Relaxed structures from a DFT study of these cases:
- Sn in place of one Si atom in the top plane of the Si-terminated C49-TiSi2(021) surface; axes a < c < b
- Sn in place of one Si atom 0.3 Å below the Si-terminated C49-TiSi2(021) surface; axes a < c < b
- Sn in place of one Si atom 5.1 Å below the Si-terminated C49-TiSi2(021) surface; axes a < c < b
- Sn in place of one Si atom 5.4 Å below the Si-terminated C49-TiSi2(021) surface; axes a < c < b

They can include metastable forms, forms that only their symmetry keeps from distorting, and reference structures, such as a clean host or a free molecule. Many lattices were held, and may come from another functional. Learned potentials proposed many of the starting structures, and made any amorphous part.

A slab (47 Si, 1 Sn and 24 Ti atoms), relaxed in rev-vdW-DF2 with the first 24 atoms held:
72
Lattice="9.3262 0 0 -3.2944 8.7249 0 0 0 25.3" pbc="T T F"
Si 5.663 0.383 5.5
Si 7.674 3.291 5.5
Si 0.358 6.2 5.5
Si 3.088 2.163 5.871
Si 5.099 5.072 5.871
Si -2.217 7.98 5.871
Ti 8.273 0.728 6.526
Ti 0.958 3.636 6.526
Ti 2.968 6.545 6.526
Ti 5.544 2.615 6.798
Ti -1.771 5.523 6.798
Ti 0.239 8.431 6.798
Si 1.403 1.179 7.454
Si 3.414 4.087 7.454
Si 5.425 6.996 7.454
Si 6.144 0.051 7.824
Si 8.154 2.959 7.824
Si 0.839 5.868 7.824
Si 4.296 1.328 8.66
Si 6.307 4.237 8.66
Si -1.009 7.145 8.66
Si 9.037 0.2 9.031
Si 1.721 3.109 9.031
Si 3.732 6.017 9.031
Ti 6.914 1.668 9.701
Ti -0.402 4.576 9.701
Ti 1.61 7.484 9.702
Ti 2.174 0.646 10.006
Ti 4.186 3.556 10.01
Ti 6.194 6.461 10.01
Si 0.048 2.116 10.627
Si 2.061 5.025 10.636
Si 4.069 7.93 10.636
Si 4.778 0.998 10.983
Si 6.789 3.903 10.987
Si -0.529 6.811 10.983
Si 2.954 2.261 11.87
Si 4.964 5.165 11.877
Si -2.356 8.071 11.87
Si 7.669 1.141 12.223
Si 0.358 4.055 12.223
Si 2.367 6.96 12.236
Ti 5.551 2.611 12.846
Ti -1.766 5.518 12.846
Ti 0.248 8.425 12.831
Ti 0.81 1.589 13.123
Ti 2.827 4.504 13.153
Ti 4.827 7.397 13.153
Si 5.997 0.154 13.811
Si 8.007 3.061 13.812
Si 0.691 5.968 13.811
Si 3.49 1.864 14.199
Si 5.494 4.799 14.219
Si -1.795 7.71 14.199
Si 8.956 0.268 14.987
Si 1.629 3.159 14.987
Si 3.668 6.061 15.124
Si 6.289 2.108 15.466
Si -1.034 5.005 15.466
Si 0.981 7.918 15.471
Ti 2.119 0.684 16.014
Ti 4.134 3.525 15.972
Ti 6.205 6.521 15.972
Ti 1.439 5.419 16.244
Ti 3.481 8.373 16.244
Ti -0.532 2.517 16.275
Si 4.7 1.058 17.021
Si 6.67 3.986 17.014
Si -0.613 6.863 17.021
Si 9.139 0.102 17.309
Si 1.85 3.047 17.309
Sn 3.926 5.883 17.818

A slab (47 Si, 1 Sn and 24 Ti atoms), relaxed in rev-vdW-DF2 with the first 24 atoms held:
72
Lattice="9.3262 0 0 -3.2944 8.7249 0 0 0 25.3" pbc="T T F"
Si 5.663 0.383 5.5
Si 7.674 3.291 5.5
Si 0.358 6.2 5.5
Si 3.088 2.163 5.871
Si 5.099 5.072 5.871
Si -2.217 7.98 5.871
Ti 8.273 0.728 6.526
Ti 0.958 3.636 6.526
Ti 2.968 6.545 6.526
Ti 5.544 2.615 6.798
Ti -1.771 5.523 6.798
Ti 0.239 8.431 6.798
Si 1.403 1.179 7.454
Si 3.414 4.087 7.454
Si 5.425 6.996 7.454
Si 6.144 0.051 7.824
Si 8.154 2.959 7.824
Si 0.839 5.868 7.824
Si 4.296 1.328 8.66
Si 6.307 4.237 8.66
Si -1.009 7.145 8.66
Si 9.037 0.2 9.031
Si 1.721 3.109 9.031
Si 3.732 6.017 9.031
Ti 6.916 1.667 9.704
Ti -0.4 4.574 9.704
Ti 1.611 7.483 9.703
Ti 2.174 0.646 10.008
Ti 4.19 3.557 10.003
Ti 6.195 6.457 10.003
Si 0.046 2.117 10.632
Si 2.06 5.025 10.635
Si 4.069 7.931 10.635
Si 4.778 1.003 10.985
Si 6.785 3.906 10.99
Si -0.534 6.809 10.985
Si 2.945 2.273 11.854
Si 4.955 5.172 11.855
Si -2.371 8.075 11.855
Si 7.669 1.143 12.224
Si 0.356 4.055 12.224
Si 2.363 6.963 12.231
Ti 0.232 8.436 12.813
Ti 5.543 2.612 12.859
Ti -1.769 5.525 12.859
Ti 0.807 1.592 13.141
Ti 2.839 4.51 13.155
Ti 4.826 7.384 13.156
Si 6.003 0.151 13.804
Si 8.004 3.064 13.819
Si 0.696 5.964 13.804
Si 3.456 1.889 14.175
Si 5.451 4.828 14.193
Si -1.83 7.733 14.175
Si 8.929 0.267 14.988
Si 1.621 3.185 14.988
Si 3.696 6.042 15.219
Si 0.976 7.922 15.389
Si 6.307 2.103 15.495
Si -1.023 4.99 15.496
Ti 2.121 0.683 16
Ti 4.154 3.541 15.977
Ti 6.198 6.496 15.978
Ti 1.452 5.447 16.234
Ti 3.459 8.352 16.234
Ti -0.511 2.502 16.274
Si 4.603 1.095 16.937
Si -0.681 6.94 16.938
Si 6.672 3.984 17.023
Si 9.088 0.054 17.31
Si 1.876 3.112 17.31
Sn 1.576 7.51 18.467

A slab (47 Si, 1 Sn and 24 Ti atoms), relaxed in rev-vdW-DF2 with the first 24 atoms held:
72
Lattice="9.3262 0 0 -3.2944 8.7249 0 0 0 25.3" pbc="T T F"
Si 5.663 0.383 5.5
Si 7.674 3.291 5.5
Si 0.358 6.2 5.5
Si 3.088 2.163 5.871
Si 5.099 5.072 5.871
Si -2.217 7.98 5.871
Ti 8.273 0.728 6.526
Ti 0.958 3.636 6.526
Ti 2.968 6.545 6.526
Ti 5.544 2.615 6.798
Ti -1.771 5.523 6.798
Ti 0.239 8.431 6.798
Si 1.403 1.179 7.454
Si 3.414 4.087 7.454
Si 5.425 6.996 7.454
Si 6.144 0.051 7.824
Si 8.154 2.959 7.824
Si 0.839 5.868 7.824
Si 4.296 1.328 8.66
Si 6.307 4.237 8.66
Si -1.009 7.145 8.66
Si 9.037 0.2 9.031
Si 1.721 3.109 9.031
Si 3.732 6.017 9.031
Ti 6.912 1.669 9.699
Ti -0.404 4.578 9.698
Ti 1.607 7.486 9.699
Ti 2.175 0.647 10.007
Ti 4.184 3.554 10.007
Ti 6.194 6.463 10.006
Si 0.048 2.118 10.632
Si 2.057 5.024 10.632
Si 4.067 7.934 10.631
Si 4.781 0.993 10.987
Si 6.791 3.901 10.986
Si -0.523 6.811 10.986
Si 2.963 2.25 11.88
Si 4.968 5.162 11.865
Si -2.347 8.07 11.865
Si 7.669 1.146 12.226
Si 0.356 4.052 12.228
Si 2.364 6.962 12.226
Ti 5.551 2.608 12.85
Ti -1.758 5.514 12.844
Ti 0.248 8.427 12.85
Ti 0.812 1.589 13.125
Ti 2.822 4.496 13.125
Ti 4.828 7.408 13.122
Si 5.991 0.157 13.828
Si 8.004 3.061 13.829
Si 0.69 5.973 13.83
Si 3.496 1.882 14.228
Si 5.509 4.804 14.197
Si -1.821 7.691 14.197
Si 8.936 0.266 14.975
Si 1.626 3.174 14.993
Si 3.634 6.089 14.975
Si 6.274 2.101 15.477
Si -1.032 5.012 15.491
Si 0.978 7.931 15.477
Ti 2.065 0.662 15.971
Ti 4.131 3.652 15.971
Ti 6.145 6.498 15.993
Ti 3.519 8.314 16.246
Ti -0.535 2.517 16.277
Ti 1.478 5.429 16.277
Si 6.673 3.945 17.044
Si -0.606 6.906 17.044
Si 9.153 0.108 17.297
Si 1.882 2.997 17.306
Si 3.86 5.941 17.297
Sn 4.632 1.099 17.549

A slab (47 Si, 1 Sn and 24 Ti atoms), relaxed in rev-vdW-DF2 with the first 24 atoms held:
72
Lattice="9.3262 0 0 -3.2944 8.7249 0 0 0 25.3" pbc="T T F"
Si 5.663 0.383 5.5
Si 7.674 3.291 5.5
Si 0.358 6.2 5.5
Si 3.088 2.163 5.871
Si 5.099 5.072 5.871
Si -2.217 7.98 5.871
Ti 8.273 0.728 6.526
Ti 0.958 3.636 6.526
Ti 2.968 6.545 6.526
Ti 5.544 2.615 6.798
Ti -1.771 5.523 6.798
Ti 0.239 8.431 6.798
Si 1.403 1.179 7.454
Si 3.414 4.087 7.454
Si 5.425 6.996 7.454
Si 6.144 0.051 7.824
Si 8.154 2.959 7.824
Si 0.839 5.868 7.824
Si 4.296 1.328 8.66
Si 6.307 4.237 8.66
Si -1.009 7.145 8.66
Si 9.037 0.2 9.031
Si 1.721 3.109 9.031
Si 3.732 6.017 9.031
Ti 6.898 1.679 9.645
Ti -0.406 4.583 9.712
Ti 1.601 7.486 9.712
Ti 2.175 0.646 10.018
Ti 4.179 3.558 10.014
Ti 6.196 6.462 10.018
Si 0.111 2.156 10.59
Si 2.054 5.028 10.65
Si 4.054 7.859 10.59
Si 4.761 1.013 10.997
Si 6.766 3.913 10.997
Si -0.532 6.815 11.004
Si 2.954 2.268 11.896
Si 4.953 5.16 11.896
Si -2.347 8.07 11.917
Sn 7.651 1.158 12.266
Si 0.341 4.064 12.256
Si 2.35 6.97 12.256
Ti 5.478 2.66 12.911
Ti -1.776 5.533 12.878
Ti 0.228 8.431 12.878
Ti 0.867 1.619 13.19
Ti 2.806 4.507 13.169
Ti 4.823 7.342 13.19
Si 5.888 0.107 13.939
Si 8.011 3.178 13.939
Si 0.678 5.978 13.863
Si 3.458 1.894 14.258
Si 5.482 4.821 14.258
Si -1.818 7.704 14.267
Si 8.939 0.267 15.041
Si 1.616 3.196 15.05
Si 3.613 6.084 15.05
Si 6.263 2.118 15.523
Si -1.058 5.06 15.579
Si 0.924 7.927 15.579
Ti 2.092 0.702 16.064
Ti 4.117 3.601 16.054
Ti 6.114 6.52 16.064
Ti -0.554 2.537 16.329
Ti 1.45 5.445 16.323
Ti 3.462 8.347 16.329
Si 4.667 1.093 17.094
Si 6.658 3.973 17.094
Si -0.658 6.903 17.139
Si 9.135 0.132 17.366
Si 1.822 3.043 17.369
Si 3.828 5.946 17.369

A slab (47 Si, 1 Sn and 24 Ti atoms), relaxed in rev-vdW-DF2 with the first 24 atoms held:
72
Lattice="9.3262 0 0 -3.2944 8.7249 0 0 0 25.3" pbc="T T F"
Si 5.663 0.383 5.5
Si 7.674 3.291 5.5
Si 0.358 6.2 5.5
Si 3.088 2.163 5.871
Si 5.099 5.072 5.871
Si -2.217 7.98 5.871
Ti 8.273 0.728 6.526
Ti 0.958 3.636 6.526
Ti 2.968 6.545 6.526
Ti 5.544 2.615 6.798
Ti -1.771 5.523 6.798
Ti 0.239 8.431 6.798
Si 1.403 1.179 7.454
Si 3.414 4.087 7.454
Si 5.425 6.996 7.454
Si 6.144 0.051 7.824
Si 8.154 2.959 7.824
Si 0.839 5.868 7.824
Si 4.296 1.328 8.66
Si 6.307 4.237 8.66
Si -1.009 7.145 8.66
Si 9.037 0.2 9.031
Si 1.721 3.109 9.031
Si 3.732 6.017 9.031
Ti 6.916 1.666 9.716
Ti -0.403 4.57 9.701
Ti 1.614 7.488 9.701
Ti 2.212 0.684 9.959
Ti 4.184 3.555 10.019
Ti 6.173 6.414 9.959
Si 0.045 2.141 10.648
Si 2.06 5.023 10.645
Si 4.045 7.926 10.648
Si 4.772 1.001 11.002
Si 6.781 3.907 11.002
Si -0.45 6.758 10.999
Si 2.947 2.259 11.896
Si 4.96 5.17 11.896
Sn -2.438 8.133 11.902
Si 7.637 1.168 12.268
Si 0.342 4.077 12.254
Si 2.338 6.964 12.254
Ti 5.529 2.625 12.872
Ti -1.766 5.509 12.893
Ti 0.254 8.431 12.893
Ti 0.792 1.706 13.223
Ti 2.816 4.501 13.165
Ti 4.715 7.381 13.223
Si 5.967 0.166 13.855
Si 7.984 3.084 13.855
Si 0.693 5.968 13.869
Si 3.471 1.902 14.253
Si 5.479 4.806 14.253
Si -1.676 7.606 14.424
Si 8.995 0.229 15.029
Si 1.634 3.209 15.064
Si 3.608 6.063 15.064
Si 6.277 2.108 15.507
Si -1.047 5.017 15.545
Si 0.969 7.933 15.545
Ti 2.116 0.718 16.085
Ti 4.126 3.595 16.06
Ti 6.108 6.493 16.085
Ti -0.544 2.516 16.298
Ti 1.451 5.444 16.332
Ti 3.486 8.345 16.298
Si 4.689 1.075 17.082
Si 6.683 3.958 17.081
Si -0.643 6.892 17.107
Si 9.125 0.14 17.366
Si 1.821 3.049 17.381
Si 3.823 5.945 17.381
